When KPuBr₅ (potassium plutonium bromide) (space group C2/c, #15) is calculated with r2SCAN+U, the site-projected magnetic moment of Pu is 4.02 Bohr magnetons.

When YbV₄O₈ (ytterbium vanadium oxide) (space group P2₁/c, #14) is calculated with r2SCAN+U, the site-projected magnetic moment of Yb is -0.69 Bohr magnetons.

When the Ni-Pt-Zn compound Ni₂Pt₆Zn (space group P4₂/mnm, #136) is calculated with r2SCAN, the site-projected magnetic moment of Ni is 0.94 Bohr magnetons.

When the Ba-La-Ru compound BaLa₂Ru (space group R3m, #160) is calculated with r2SCAN, the site-projected magnetic moment of Ba is -0.05 Bohr magnetons.

We ran r2SCAN on the Mn-Ni-Cu-Zn compound MnNiCuZn (space group F4̄3m, #216) and found that its site-projected magnetic moment of Mn is 3.74 Bohr magnetons, its site-projected magnetic moment of Ni is 0.47 Bohr magnetons, its site-projected magnetic moment of Cu is 0.09 Bohr magnetons and its site-projected magnetic moment of Zn is -0.04 Bohr magnetons.

When Li₂Tl₃NpS₆ (lithium thallium neptunium sulfide) (space group C2/m, #12) is calculated with r2SCAN, the site-projected magnetic moment of Np is 0.12 Bohr magnetons.

When BaIrZnAl2 (space group P4/mmm) is calculated with r2SCAN, the site-projected magnetic moment of Ba is 0.08 Bohr magnetons and the site-projected magnetic moment of Ir is 0.10 Bohr magnetons.

We ran r2SCAN+rVV10 on GeMoTe₆ (space group C2/m, #12) and found that its site-projected magnetic moment of Mo is 0.90 Bohr magnetons.

When LiMnInF₆ (lithium manganese indium fluoride) (space group P4₂nm, #102) is calculated with r2SCAN+U, the site-projected magnetic moment of Mn is 4.25 Bohr magnetons.

We ran r2SCAN on Y₆CoS₄ (yttrium cobalt sulfide) (space group Cmcm, #63) and found that its site-projected magnetic moment of Co is 1.61 Bohr magnetons.

When VWSn (space group I4/mmm) is calculated with r2SCAN, the site-projected magnetic moment of V is 0.82 Bohr magnetons and the site-projected magnetic moment of W is -0.08 Bohr magnetons.

When Fe4CoPd15 (space group P4/mmm) is calculated with r2SCAN, the site-projected magnetic moment of Co is 2.37 Bohr magnetons.

We ran r2SCAN+U on Ba₃YFe₂O₈ (barium yttrium iron oxide) (space group P3̄m1, #164) and found that its site-projected magnetic moment of Y is 0.03 Bohr magnetons and its site-projected magnetic moment of Fe is 3.47 Bohr magnetons.

When the Fe-Co-Ni-Zn compound FeCoNiZn (space group F4̄3m, #216) is calculated with r2SCAN, the site-projected magnetic moment of Fe is 3.06 Bohr magnetons, the site-projected magnetic moment of Co is 1.66 Bohr magnetons, the site-projected magnetic moment of Ni is 0.68 Bohr magnetons and the site-projected magnetic moment of Zn is -0.06 Bohr magnetons.

When K₄AgMg₃F₁₂ (potassium silver magnesium fluoride) (space group Im3̄m, #229) is calculated with r2SCAN, the site-projected magnetic moment of Ag is 0.61 Bohr magnetons.

When Ba₄AgInO (barium silver indium oxide) (space group Cmcm, #63) is calculated with r2SCAN, the site-projected magnetic moment of Ag is 0.05 Bohr magnetons and the site-projected magnetic moment of In is -0.07 Bohr magnetons.

We ran r2SCAN+rVV10 on KLiNpCl6 (space group P-31c) and found that its site-projected magnetic moment of Np is 2.86 Bohr magnetons.

We ran r2SCAN on Ni2RhPt8 (space group C2/m) and found that its site-projected magnetic moment of Ni is 1.11 Bohr magnetons and its site-projected magnetic moment of Rh is 0.80 Bohr magnetons.

When NiSb₃(PO₄)₆ (space group R3, #146) is calculated with r2SCAN+U, the site-projected magnetic moment of Ni is 2.18 Bohr magnetons.

When KSr₂NpBr₈ (potassium strontium neptunium bromide) (space group P2/m, #10) is calculated with r2SCAN+U, the site-projected magnetic moment of Np is 3.78 Bohr magnetons.

We ran r2SCAN+U on NiNpF₆ (nickel neptunium fluoride) (space group Fm3̄m, #225) and found that its site-projected magnetic moment of Ni is 1.75 Bohr magnetons and its site-projected magnetic moment of Np is 2.61 Bohr magnetons.

When quadruple perovskite LaCu₃Ru₄O₁₂ is calculated with r2SCAN, the site-projected magnetic moment of Cu is -0.42 Bohr magnetons, the site-projected magnetic moment of Ru is 0.83 Bohr magnetons and the site-projected magnetic moment of O is 0.07 Bohr magnetons.

When NiFeCrO₄ (nickel iron chromium oxide) (space group P4₁22, #91) is calculated with r2SCAN+U, the site-projected magnetic moment of Ni is 1.64 Bohr magnetons, the site-projected magnetic moment of Fe is -3.74 Bohr magnetons and the site-projected magnetic moment of Cr is 2.36 Bohr magnetons.

When the Sr-Mg-Ag compound Sr₁₂MgAg₆ (space group Im3̄, #204) is calculated with r2SCAN, the site-projected magnetic moment of Mg is -0.14 Bohr magnetons.